{"compound": "tetragonal SbF3 (antimony trifluoride)", "space_group": "P4212", "system": "NSP calculation", "method": "r²SCAN", "ρ [g/cm³]": 3.34, "cohesion energy [eV/atom]": 3.71, "observed": "SbF3 (Ama2): cohesive energy = 3.66 eV per atom (heats of formation); SbF3 (orthorhombic, Ama2): density = 4.379 g/cm³ (294 K)"}
{"compound": "Fe3O4", "space_group": "C2/m", "method": "r2SCAN+U", "ρ [g/cm³]": 5.02, "observed": "Fe3O4 (magnetite, Fd-3m): density = 5.17 g/cm³"}